First-principles data

With GGA-PBEsol, we obtain for trigonal Mg₃STe₂ (P-3m1) a me* of 0.24 mₑ.
With r²SCAN, we obtain for monoclinic GaAl₂BN₄ (Pm) a me* of 0.32 mₑ.
Calculations on orthorhombic ordered W₀.₅Mo₀.₅O₃ (Amm2) (ε_[010] = -1.5%, uniaxial) with r²SCAN yield a me* of 0.44 mₑ.
With GGA-PBE, we obtain for rhombohedral Cd₂Zn₃S₄Se (R3m) a me* of 0.15 mₑ.
With r²SCAN, we obtain for orthorhombic NaCu₂Br₃ (Cmcm) a me* of 0.36 mₑ.
Calculations on T2-MgAl2C2 (P-3m1) (-0.8% biaxial strain in the (11-20) plane) with GGA-PBEsol yield a me* of 0.36 mₑ.
With TPSS, we obtain for tetragonal KLaTi₂O₆ (P4/mmm) ([100]–[001] shear strain: +1.2%) (remark: doubtful) a me* of 0.61 mₑ.
With r²SCAN, we obtain for monoclinic ordered Sn₀.₅Si₀.₅O₂ (C2) a me* of 0.64 mₑ.
In the lab, InGaZnO4 (amorphous) shows an electron mass of 0.34 m_e. With GGA-PBEsol, we obtain for rhombohedral IGZO (InGaZnO₄) (R3m) a me* of 0.19 mₑ.
With GGA-PBE, we obtain for rhombohedral manganese(II) oxide (MnO) (R-3m) (ε_[11-20] = +2%, uniaxial) a me* of 0.33 mₑ.
Calculations on a freestanding sheet of TiSn₂S₆ (isotropic in-plane strain of +1.5%) with GGA-PBE (remark: doubtful) yield a me* of 0.92 mₑ.
Calculations on MgCd3Zn3O7 (Cm) (+1.6% uniaxial strain along [001]) with GGA-PBE yield a me* of 0.09 mₑ.
Calculations on tetragonal Cu₂GaAlSe₄ (I-4) (ε_[001] = -1.5%, uniaxial) with rSCAN yield a me* of 0.11 mₑ.
Calculations on cubic aluminum fluoride (+1% isotropic strain within the (001) plane) with GGA-PBEsol yield a me* of 0.55 mₑ.
With vdW-DF, we obtain for orthorhombic YScIn₂N₄ (Fmmm) (ε_[010] = -1.5%, uniaxial) a me* of 0.17 mₑ.
Measurements on Si3N4 (amorphous) find an electron mass of 0.5 m_e (film, approximate value). With GGA-PBEsol, we obtain for β-silicon nitride (P6₃/m) (uniaxial [0001] strain of -1.5%, laterally clamped) (remark: doubtful) a me* of 0.69 mₑ.
With DFT-LDA, we obtain for triclinic MoTe₄Br (P-1) (remark: doubtful) a me* of 0.47 mₑ.
Calculations on rhombohedral PbSnP₂ (R3m) with PBE+D3 (remark: doubtful) yield a me* of 0.12 mₑ.
With mBJ, we obtain for rhombohedral Ti₄Pt₃NiGe₄ (R3m) (+3% (0001) biaxial strain, out-of-plane dimension fixed) (remark: doubtful) a me* of 2.76 mₑ.
With DFT-LDA, we obtain for rhombohedral GaCdInO₄ (R3m) a me* of 0.16 mₑ.
With DFT-LDA, we obtain for rhombohedral Li₈TiO₆ (R-3) (remark: doubtful) a me* of 3.44 mₑ.
Calculations on monoclinic Ge₄SSe₂Te (Pm) with rev-vdW-DF2 (remark: doubtful) yield a me* of 0.24 mₑ.
Calculations on cubic boron arsenide ([110]–[001] shear strain: +2.25%) with DFT-LDA (remark: doubtful) yield a me* of 0.29 mₑ.
With GGA-PBE, we obtain for trigonal ordered AlAs₀.₅Sb₀.₅ (P3m1) (remark: doubtful: the gap is so narrow that the bands may be inverted) a me* of 0.09 mₑ.
Calculations on rhombohedral ordered Si₁.₅Ge₁.₅N₄ (R3) (ε_[0001] = +1.5%, uniaxial) with GGA-PBEsol yield a me* of 0.34 mₑ.
With GGA-PBE, we obtain for trigonal HfZrSnO₆ (P3m1) (under an applied pressure of 7.5 GPa) a me* of 0.73 mₑ.
Calculations on orthorhombic Ca₂In₂O₅ (Ima2) (-1% isotropic strain within the (001) plane) with r²SCAN yield a me* of 0.35 mₑ.
With r²SCAN, we obtain for orthorhombic Rb₂TaNbO₆ (Pmm2) a me* of 0.57 mₑ.
Calculations on orthorhombic AlB₃N₄ (Amm2) (under an applied pressure of 1.5 GPa) with rVV10 yield a me* of 0.81 mₑ.
Calculations on rhombohedral ordered Mg₀.₅Cd₀.₅S (R-3m) (ε_[11-20] = -0.8%, uniaxial) with PBE+D4 (remark: doubtful) yield a me* of 0.29 mₑ.
With r²SCAN, we obtain for cubic Rb₂KAsF₆ (Fm-3m) ([001]–[110] shear strain: +0.75%) (remark: doubtful) a me* of 1.34 mₑ.
With PBE+D3(BJ), we obtain for rhombohedral lanthanum aluminate (R-3c) a me* of 0.98 mₑ.